DFT results

r2SCAN run on Hf4Zn3Ga in Pmmm finished: interband ε_2 at 3 eV = 14, interband ε_2 at 5 eV = 7.7
r2SCAN run on Hf3TiN4 in Pm-3m finished: interband ε_2 at 3 eV = 1.2, interband ε_2 at 5 eV = 3.7
r2SCAN run on Sc6PdSb2 in P-62m finished: interband ε_2 at 0.5 eV = 38, interband ε_2 at 0.75 eV = 33, interband ε_2 at 1 eV = 29, interband ε_2 at 1.25 eV = 28, interband ε_2 at 1.5 eV = 20, interband ε_2 at 2 eV = 11
r2SCAN run on Ba3Pt3Zn8 in Immm finished: interband ε_2 at 0.5 eV = 68, interband ε_2 at 0.75 eV = 46, interband ε_2 at 1 eV = 27, interband ε_2 at 1.25 eV = 20, interband ε_2 at 1.5 eV = 16, interband ε_2 at 2 eV = 13
r2SCAN run on SrAg3Cd2 in P6/mmm finished: interband ε_2 at 0.5 eV = 36, interband ε_2 at 0.75 eV = 51, interband ε_2 at 1 eV = 36, interband ε_2 at 1.25 eV = 24, interband ε_2 at 1.5 eV = 12, interband ε_2 at 2 eV = 6.0
r2SCAN run on ordered Ni3As0.5P0.5 in Amm2 finished: interband ε_2 at 3 eV = 12, interband ε_2 at 5 eV = 7.0
r2SCAN run on ScPd2Sb in Fm-3m finished: interband ε_2 at 0.5 eV = 18, interband ε_2 at 0.75 eV = 17, interband ε_2 at 1 eV = 16, interband ε_2 at 1.25 eV = 20, interband ε_2 at 1.5 eV = 24, interband ε_2 at 2 eV = 19
r2SCAN run on Nb2NiRh in I4/mmm finished: interband ε_2 at 3 eV = 18, interband ε_2 at 5 eV = 14